DFT results

Ti2SnS2SeTe3 (P1)
functional: SCAN
calculated band gap: 0.00 eV

WIr2Ga (P4/mmm), (110) surface, 6.0 Å film
functional: DFT-LDA
calculated band gap: 0.00 eV